Computed values

1. glassy InGaZnO4, In atom (neighbours O at 2.02, 2.08, 2.08 and 2.18 Å; nearest metal Ga at 3.32 Å; 4.49 Å from the defect) at an O vacancy holding one H (charge 0; as H on metal; the missing O was bonded to 1 In, 1 Ga and 1 Zn; nearest metals Ga at 1.6 Å, In at 1.8 Å, Ga at 2.6 Å, Ga at 3.5 Å and Ga at 3.6 Å): r2SCAN (remark: not checked against measurements; a learned potential made the glass; the structure isn't a minimum in HSE06; this method's Ga and In couplings were 30 to 70% too small in two measured radicals; the isotropic part lacks core polarization; this form is never the stable one in HSE06) isotropic ¹¹⁵In hyperfine coupling 47.6 MHz, principal ¹¹⁵In hyperfine value (smallest in size) 45.1 MHz, principal ¹¹⁵In hyperfine value (middle in size) 45.5 MHz, principal ¹¹⁵In hyperfine value (largest in size) 52.2 MHz